Crystal; Space group; System; Theory; Remark; Result; experiment
(10-10)-oriented Cd₂MgSe₃ surface; P-3m1; t_film = 10.3 Å; MS0; doubtful: this method may have relaxed the cell to another structure than the given one; E_surf 0.6 J m-2; -
V3WMn4; Pmmm; -; PBEsol; -; N(E) within ~0.4 eV of EF 0.777 states/eV per atom; -
Ru₄ScZr₃; R-3m; -; PBEsol; without LO-TO splitting; maximum zone-center phonon frequency (no LO-TO splitting) 258 cm⁻¹; -
CuPt₇; Fm-3m; cobalt dopant on a copper site (Co_Cu), substituted fraction x = 1/4; PBEsol+SOC; -; "N(E) within ~0.4 eV of EF 1.164 states/eV per atom; net spin magnetization integrated over the cell 4.294 Bohr magnetons; largest local spin magnetic moment μ_spin 2.119 Bohr magnetons; maximum absolute local orbital moment 0.066 Bohr magnetons"; -
Sn; P43212; -; BEEF-vdW; -; "photon energy at which the absorption coefficient reaches 10 μm⁻¹ 0.716 eV; reflectance R at λ = 589 nm 65.85 %; index of refraction at 589 nm 3.972; optical constant k at λ = 589 nm 4.670; index of refraction at 193 nm 0.512; optical constant k at λ = 193 nm 2.033"; Sn (I41/amd): refractive index = 1.48 (at 589 nm, reflected light polarization)
BaSeSrTe; R3m; -; HSEsol; -; calculated Eg 2.4 eV; -
(110)-oriented As₂In₅Sb₃ surface; C2/m; t_film = 7.8 Å; HSE12s; doubtful: it includes the strain energy of another functional's geometry; E_surf 0.3 J m-2; -
V3Ru4Ni; I4/mmm; (100) surface, 8.4 Å film; r2SCAN+rVV10; -; N(E) within ~0.2 eV of EF 1.053 states/eV per atom; -